{"formula": "hexagonal AlN (aluminum nitride)", "sg": "P6_3/mmc, no. 194", "xc": "PBE+D2", "formation energy [eV/atom]": -0.9, "experiment": "AlN (wurtzite, P63mc): formation enthalpy = -318.4 kJ/mol, or -1.65 eV/atom (300 K)"}
{"formula": "rhombohedral Sb2Se2Te", "sg": "R-3m, no. 166", "case": "-1.5% uniaxial strain along [1-100], other dimensions held", "xc": "PBE+D3(BJ)", "remark": "doubtful: the gap is so narrow that the bands may be crossed or inverted", "calculated smallest direct gap [eV]": 0.099}
{"formula": "tetragonal HgIn2Se4 (mercury indium selenide)", "sg": "I-4, no. 82", "case": "-1.5% biaxial strain in the (001) plane", "xc": "PBE", "remark": "without LO-TO splitting", "highest zone-center phonon frequency [cm-1]": 205}
{"formula": "Zn2InCrO5", "sg": "P63/mmc", "xc": "PBE+U", "net magnetic moment [μB/atom]": 0.3}
{"formula": "ZnVO3", "sg": "Cmcm", "xc": "r2SCAN", "density [g/cm³]": 3.901, "mean distance to the nearest neighbour [Å]": 1.822, "lattice constant a [Å]": 5.271, "lattice constant b [Å]": 10.17, "lattice constant c [Å]": 5.219, "mean distance from the Zn site to its 5 nearest neighbours [Å]": 2.035}
{"formula": "monoclinic In3V3As8", "sg": "Pm, no. 6", "xc": "PBEsol", "density of states within about 0.4 eV of the Fermi level [states/eV per atom]": 0.574, "spin polarisation near the Fermi level [%]": 3.34, "largest spin moment on one atom [μB]": 0.480}
{"formula": "monoclinic ordered Ge0.25Si0.75O2", "sg": "C2/m, no. 12", "case": "+1% biaxial strain in the (001) plane", "xc": "PET-OMat-S (machine-learned potential)", "volume [Å³/atom]": 9}
{"formula": "rhombohedral Sb", "sg": "R-3m", "case": "-2% uniaxial strain along [11-20]", "xc": "PET-OMAD-S (machine-learned potential)", "energy relative to the unstrained cell [meV/atom]": 2.124, "uniaxial stress, positive in tension [GPa]": -1.067}
{"formula": "Cd3Mg4S4Se3", "sg": "R3m", "xc": "LAK", "remark": "doubtful: the differences between the cells may be largely numerical noise or rounding", "hole mass (harmonic mean over directions) [m_e]": 0.546}
{"formula": "PbSb2Te4", "sg": "R-3m", "xc": "LDA", "volume [Å³/atom]": 32}
{"formula": "PbHfO3", "sg": "P4mm", "xc": "PBE", "formation energy [eV/atom]": -2.6}
{"formula": "Co3Pt3Al2", "sg": "Fmmm", "xc": "MACE-MPA-0 (machine-learned potential)", "shear modulus (Hill average) [GPa]": 85.74, "Young's modulus (Hill average) [GPa]": 226.1}
{"formula": "rhombohedral ZrNb3N4", "sg": "R-3m, no. 166", "case": "at 6 GPa", "xc": "PBE", "lattice constant a [Å]": 3.140, "lattice constant c [Å]": 30.58, "density [g/cm³]": 8.127, "mean distance to the nearest neighbour [Å]": 2.207, "shortest distance from Nb to its first shell of neighbours [Å]": 2.192, "longest distance from Nb to its first shell of neighbours [Å]": 2.213}
{"formula": "FePdNi2", "sg": "R3m", "case": "-3% uniaxial strain along [0001]", "xc": "r2SCAN+rVV10", "net magnetic moment [μB/atom]": 1.2}
{"formula": "tetragonal ordered Mg0.75Zn0.25S", "sg": "P4/mmm, no. 123", "xc": "optB88-vdW", "formation energy [eV/atom]": -1.6}
{"formula": "monoclinic GeBi2S2Te2", "sg": "Cm, no. 8", "case": "at 4 GPa", "xc": "r2SCAN", "volume [Å³/atom]": 28}